{"formula": "HgAg2SiS4", "sg": "I-42m, tetragonal", "xc": "r2SCAN meta-GGA", "bulk modulus [GPa]": 63}